Calculated properties

* interstitial O in an Mo(110)-electroded amorphous SiO₂ stack with an areal O excess of 1.8 nm⁻², interface 2, 1.4 Å from the electrode's surface plane, 8.9×10¹³ /cm²: DFT-HSE06 (remark: one site in one model) number of Bader electrons that the electrode gains from the defect 0.19, Bader charge of the O atom -1.52 e
* C on O's site in a stack of monoclinic HfO2(010) between TiN(001) electrodes, 2.2 Å from the electrode's outer plane at interface 1, at a site bonded to 3 Hf + 1 Ti, 9.4×10¹³ per cm²: DFT-PBEsol (remark: one site in one model; includes another atom's leaving its site) number of Bader electrons that the electrode gains from the defect -0.69, Bader charge of the C atom -1.68 e